Computed values

crystal & symmetry & case & functional & remark & result \\
\hline
bare monoclinic HfO2(-111) & - & surface O atom (bonded to Hf, and to Hf of the adsorbate; 0.6 Å above the adsorbate-free surface's top heavy atom) beside the adsorbed product of the step Hf(NMe2)3* → Hf(NMe2)2* + NMe2* (earlier: Hf(NMe2)4 dissociates at its bond to NMe2), coverage 0.76 per nm² & r²SCAN+rVV10 & the product may have lower forms & bond length O-Hf 2.07 Å; bond length O-Hf (to the adsorbate) 1.92 Å \\
cleavage of O3* into O2* and O* on the (111) face of iridium predosed with 2.5 Me-amd per square nanometre & - & 1.61 nm² cell, Me-amd: N,N'-dimethylacetamidinate & harmonic transition-state theory on RPBE//rev-vdW-DF2 & an adsorbed state may be short-lived; no saddle was found on the path; may be too fast, as any rise to the separated fragments isn't counted & log10 of the backward rate constant in s⁻¹ (300 °C, per site at unit coverages) -4.8 \\
unpassivated θ-TaN(0001) terminated by Ta & - & etch step CH3Cl(g) → CH3 (on 3 Ta) + Cl (on 3 Ta) (CH3Cl breaking its C-Cl bond), A = 0.89 nm² per surface cell & RPBE//r²SCAN+rVV10 & not checked against measurements; its electronic state is in doubt; the surface is metastable, as it has a lower form & adsorption energy before reaction (negative if bound) -0.23 eV; reaction energy (from the separated reactants to the product) -3.14 eV \\
In-Ga-Zn oxide (amorphous, 3:1:2 metal atomic ratio) & - & Ga atom (with a share of the trapped electrons; neighbours O at 1.90, 1.91 and 1.92 Å; nearest metal In at 2.63 Å; 1.53 Å from the defect) at an O vacancy with one H 2.8 Å away (charge -1; as H on metal; the missing O was bonded to 1 In, 1 Ga and 2 Zn; the metals nearest to the vacant site are Ga at 1.5 Å, In at 1.8 Å, Zn at 2.7 Å, Zn at 2.9 Å and Zn at 3.0 Å) & r²SCAN & a learned potential made the glass; it may ionize in a larger cell; metals trap two of the electrons, and in HSE06 such forms are almost never as stable as charge +1 & gain of s electrons in the atom's sphere (relative to the same atom without the defect) 0.13 \\
bare Si(111), with adatoms and rest atoms (2×2) & - & C atom (in CO; bonded to O, and to 2 Si of the surface) of reacted CO (inserted into a surface Si-Si bond), coverage 0.65 per nm² & r²SCAN on r²SCAN+rVV10 geometries & the real surface's full reconstruction is left out; other products may be lower; less sure, as electrons probably drifted into a level that the hole pulls down & Bader charge of C (with the core hole, counting its charge) -0.48 e; adsorbate's gain of Bader electrons with the core hole (which overstates the charge transfer) 0.86 \\
formation of [Ti(C6H6O7)(OH)(H2O)2] and 3 H2O from aqueous [Ti(H2O)6]³⁺ and C6H5O7³⁻ & - & ligand, in any protonation state: citrate & PBE0-D3(BJ)/SMD//B3LYP-D4 with 12 explicit outer waters & the same calculation in ωB97M-V/SMD missed its lab check; the method's mean absolute error on like measurements is 3.3 log units & log10 of the binding constant at 25 °C 17.9 \\
Ru(PF3)2 adsorbed on Ru/Si-terminated CsCl-type RuSi(110) precovered with 6.2 P per nm² & - & 0.97 nm² cell & rev-vdW-DF2 & the surface itself rearranges; the layer rearranges into a higher form than its reference, and a lower one may exist & net Bader charge on the adsorbate -0.01 e; work function change on adsorption 0.11 eV; highest harmonic wavenumber of the adsorbate 856 cm-1 \\
ordered Ga0.25Al0.75P & P-43m & Mg interstitial (Mg_i), atomically ordered alloy, growth limit most favourable to defect formation, magnesium chemical potential of -0.67 eV measured from the element & r²SCAN with HSE06 band edges & a lower state may be missing; not checked against measurements & formation energy with Fermi level at valence band top (charge +2) -0.45 eV; formation energy with Fermi level at valence band top (charge +1) 1.60 eV; formation energy with Fermi level at valence band top (charge 0) 3.19 eV; formation energy with Fermi level in mid gap 1.85 eV \\
SiH2(SiH3)-H cluster (silicon model) with its Si-H bond oxidized by H2O2 and HCl in aqueous solution & - & extra explicit H2O: 3, etchant: 1 M and preassociated, oxidation: single-step & ωB97M-V/SMD//B3LYP-D4 & this method missed its lab check; probably too high, as this functional overestimates saddles with a long O-O bond & Gibbs energy barrier at 25 °C (largest rise from the reactants or any minimum reached first) 145.0 kJ/mol; log10 of the Eyring rate per bond in s⁻¹ (25 °C, 1 mol/L of preassociated etchant) -12.6 \\
OH-terminated α-cristobalite SiO2(101), 4.9 single SiOH/nm² & - & reaction O-ZnMe* + O3 → O-Zn(OOOMe)* (oxidant's insertion; following O-H* + ZnMe2 → O-ZnMe* + CH4; the grafted Zn is bonded to one O of the surface), lateral cell area of 1.63 nm² & rev-vdW-DF2//r²SCAN+rVV10 & not checked against measurements; a spin crossing wasn't calculated; its electronic state is in doubt; one determinant describes ozone poorly; the surface has already gained unpaired spins & activation barrier (from the adsorbed state) 0.03 eV; overall barrier (largest rise from any state to a later one) 0.03 eV \\
indium zinc oxide (amorphous, 5 In per 1 Zn) & - & O atom (bonded to 4 In; 3.87 Å from the defect) at interstitial H (charge +1; as a hydroxyl; nearest metals In at 2.7 Å, Zn at 2.7 Å, In at 2.8 Å, In at 2.9 Å and In at 3.2 Å) & r²SCAN & not checked against measurements; a learned potential made the glass; includes a lasting rearrangement of the glass; without the cell's charged background, about 0.2 eV higher per unit of positive charge; with the core hole its sign may differ & initial-state O 1s binding-energy shift (relative to its element's mean in the defect-free film) 0.37 eV; initial-state O 1s binding-energy shift (relative to the same atom without the defect) -0.09 eV \\
interstitial O near the interface of amorphous ZrO2 on amorphous Al2O3 & - & 1.5 Å into the amorphous Al2O3 from interface 1, bonded to 1 Al + 3 Zr at charge +2, bonded to 3 Al + 1 Zr at charge -2 & r²SCAN & one site in one model; the defect moves or rebonds away from this site; not converged with the cell's size; its depth differs with its charge; the same calculation in HSE06 missed its lab check & effective correlation energy U (charge 0) 1.63 eV \\
bare GaN(10-10) surface & - & ordered monolayer of the phosphonic acid C11H26NO3P (R-PO(OH)2 → RPO3H* + H*, R = 11-aminoundecyl, H* on a surface anion), molecular coverage 3.04 nm⁻², 1 per periodic cell & rev-vdW-DF2 & not checked against measurements; protons moved, so the layer isn't quite the equation's product & reaction energy per molecule (from the uncoated surface and the gas, negative if favourable) -6.02 eV; reaction energy per area (from the uncoated surface and the gas, negative if favourable) -18.3 eV/nm² \\
C & Fd-3m & Mg on C's site next to interstitial C, charge -1, spin 1/2, about Cs symmetry, nucleus: C with 4 C at 1.46 to 1.59 Å, 2.22 Å from the atom with the most spin, mean of 2 alike & r²SCAN on HSE06 geometries & in a test radical the isotropic part was over 25% off the all-electron value & isotropic ¹³C hyperfine coupling a 68.1 MHz; axial ¹³C hyperfine coupling b (A∥ = a + 2b) 5.86 MHz \\
In-Ga-Zn oxide (amorphous, 3:2:1 metal atomic ratio) & - & O atom (neighbours Ga at 1.81 Å (which has 4 O), Zn at 2.06 Å (5 O), In at 2.23 Å (6 O), In at 2.31 Å (6 O); 2.72 Å from the defect) at an O vacancy (charge +2; the missing O was bonded to 1 In, 2 Ga and 1 Zn; nearest metals Zn at 2.4 Å, Ga at 2.5 Å, In at 2.8 Å, Ga at 2.9 Å and Ga at 3.5 Å), 1 eV broadening, energies calibrated against the measured ZnO peak & r²SCAN with a full core hole & not checked against measurements; a learned potential made the glass & peak cross-section of the O K-edge absorption (1st of 3 peaks) 1.15 Mb; peak cross-section of the O K-edge absorption (2nd of 3 peaks) 0.85 Mb; peak cross-section of the O K-edge absorption (3rd of 3 peaks) 0.58 Mb \\
polar orthorhombic (Pca21) HfO2 with Y on 6.25% of the cation sites and V on 6.25% of the cation sites & - & no applied stress, one quasirandom Hf28Y2V2O64 supercell, lowest-energy route found for polarity inversion of 32 f.u., path unconstrained & r²SCAN & not checked against measurements; the saddle is unconfirmed & switching barrier 12.6 meV per formula unit \\
interstitially incorporated Ni in amorphous Hf2Si2O5N2 & - & charge state 0, averaged over the lowest-energy site in each cell & r²SCAN & this method missed its lab check; a learned potential made the glass & distance from Ni to its nearest atom 1.89 Å \\
unsaturated Si bond on an Si atom bonded to one Ge, one O and one Si near the interface of HfO2/SiO2 on Si0.75Ge0.25(001) with the in-plane lattice constant of Si & - & 0.6 Å into the Si0.75Ge0.25 from interface 1, the upper (001) face of Si0.75Ge0.25 against SiO2, total charge +1, reaction: Si-H → H in one of that atom's back bonds & HISS & one path at one site in one model; the end is hardly a minimum; the same calculation in HSE06 missed its lab check & reverse barrier 0.05 eV \\
Si(CH3)4 + N2H4 → Si(CH3)3(NHNH2) + CH4 (gas-phase protonolysis) & - & - & ωB97M-V//ωB97X-D3(BJ) & - & reaction enthalpy at 298 K -61.1 kJ/mol; Gibbs energy of reaction at 100 °C and 1 bar -62.5 kJ/mol; Gibbs energy of reaction at 200 °C and 1 bar -62.6 kJ/mol; Gibbs energy of reaction at 300 °C and 1 bar -62.7 kJ/mol; Gibbs energy of reaction at 400 °C and 1 bar -62.7 kJ/mol \\
In on Si's site with added H near the interface of SiO2 on Si(001) (model 3) & - & 3.4 Å into the Si from interface 1 & r²SCAN & one site in one model; the passivant doesn't stay bonded at the defect; its rebonding leaves an atom further out short of a bond; its depth differs with its charge; not checked against measurements & binding energy (positive if bound) relative to a free H atom (charge -1 before and after) 1.02 eV \\
[Co(H3SiO4)2(H2O)4]⁺ cation in water & - & octahedral, singlet, ligand bound by 2 O, protonated at O ×6; ligand, in any protonation state: silicate & ωB97M-V/SMD//B3LYP-D4 with no outer waters & - & lowest Wiberg bond order from Co to the ligand's O 0.45; highest Wiberg bond order from Co to the ligand's O 0.48; lowest Wiberg bond order from Co to water 0.28; highest Wiberg bond order from Co to water 0.34 \\
amorphous InGaZnO4 generated with a cooling rate of 3 K/ps & - & Ga atom (bonded to 4 O; 3.95 Å from the defect) at an O vacancy with one H 2.4 Å away (charge -1; as H on metal; the missing O was bonded to 2 Ga and 1 Zn; the metals nearest to the vacant site are Zn at 1.4 Å, Ga at 1.4 Å, Ga at 2.0 Å, Zn at 3.4 Å and Zn at 3.7 Å) & r²SCAN & not checked against measurements; a learned potential made the glass; it may ionize in a larger cell; metals trap two of the electrons, and in HSE06 such forms are almost never as stable as charge +1; without the cell's charged background, about 0.2 eV higher per unit of positive charge; with the core hole its sign may differ & initial-state Ga 1s binding-energy shift (relative to its element's mean in the defect-free film) 0.01 eV; initial-state Ga 1s binding-energy shift (relative to the same atom without the defect) 0.12 eV \\
Mo(110)/w-Al0.67Sc0.33N(0001)/Mo(110) capacitor in short circuit & - & 8 cation planes thick, ordered alloy with zigzag chains of the rarer cation, bcc Mo strained to fit the film, abrupt single-domain model, with Ta in place of the metal of the electrode's first plane at its top interface, polarized away from the top interface, planes counted from the interface that the polarization points away from & r²SCAN+rVV10 & not checked against measurements & out-of-plane polar cation-anion offset in cation plane 7 0.52 Å; out-of-plane polar cation-anion offset in cation plane 8 0.56 Å \\
interstitial H near the interface of amorphous La2O3 on amorphous SiO2 & - & 3.1 Å into the amorphous La2O3 from interface 1, bonded to 1 La + 1 O at charge +1, bonded to 3 La at charge -1, Fermi level at the VBM of amorphous La2O3, against H2 molecules & r²SCAN & one site in one model; the H stays a proton, with its electrons on the stack's own atoms; not checked against measurements & formation energy (charge 0) 0.99 eV \\